Simulation summary

Compound, System, Method, Remark, r_min(P–Ni) measured from the solute [angstrom], r_min(P–Si) measured from the solute [angstrom], Bader charge of the P solute [e], Phosphorus solute atomic volume from Voronoi analysis [Å³]
P atom replacing Ni at the coincident-lattice interface between orthorhombic Pnma NiSi(010) and two graphene layers, "lowest-energy site, 1 solute per 1.13 nm², 4:21 surface-cell match, 12.6° rotation, graphene strained 2.4% and 1%", r2SCAN+rVV10, "an idealized interface, with no sites tried inside the graphene", 2.28, 2.28, -0.96, 18.3